r2SCAN meta-GGA run on Ta2O5 in I41/amd, (001) surface finished: E_vac − E_VBM = 5.88 eV
r²SCAN+rVV10 run on La3CBi in Pm-3m finished: bulk modulus B = 67 GPa